Simulation summary

Calculations on the Ba2Ge2Te5(010) surface (Pna2_1) (Te-terminated, with GeTe, Te and Te beneath, from the bulk band edges) with r²SCAN+rVV10 yield an ionization potential of 5.37 eV. With r²SCAN, we obtain for the Cu2ZrF8(001) surface (I222) (terminated by 2 F, with Cu and 2 F beneath, from the bulk band edges) an ionization potential of 7.86 eV. With HSE, we obtain for the Ca2Hf7O16(0001) surface (R-3) (terminated by 3 O, with 3 Hf beneath, from the bulk band edges) an ionization potential of 7.26 eV. With HSE, we obtain for the Cd2SnSiP4(001) surface (I-4) (terminated by a half-occupied layer of P, with CdSi beneath, from the bulk band edges) an ionization potential of 6.07 eV. With HSE, we obtain for the CoCrO4(110) surface (Cmcm) (O-terminated, with Cr and 2 O beneath, from the bulk band edges) an ionization potential of 9.17 eV. With r²SCAN, we obtain for the LaCuOSe(102) surface (P4/nmm) (CuO-terminated, with Se beneath, from the bulk band edges) an ionization potential of 3.91 eV. With r²SCAN, we obtain for the CeHf7O16(11-3) surface (P-1) (terminated by 4 O, with 4 O and 3 O beneath, from the bulk band edges) an ionization potential of 7.07 eV. With HSE, we obtain for the (110) face of groatite (NaCaMn2(HPO4)2(PO4)) (O-terminated, with NaMnO beneath, from the bulk band edges) an ionization potential of 5.85 eV. Calculations on the La2MgTe4(110) surface (I-42d) (terminated by a half-occupied layer of Mg, with LaTe beneath, from the bulk band edges) with r²SCAN+rVV10 yield an ionization potential of 4.64 eV. Calculations on the (01-1) surface of AgBSe2 (P-1) (ending in Se over Ag, from the bulk band edges) with HSE yield an ionization potential of 5.41 eV. Calculations on the (-211) surface of Ge3Si13 (P1) (ending in GeSi7 over Ge2Si6, from the bulk band edges) with r²SCAN yield an ionization potential of 5.13 eV. Calculations on the SrS3(100) surface (P-42_1m) (S-terminated, with SrS beneath, from the bulk band edges) with HSE yield an ionization potential of 6.28 eV.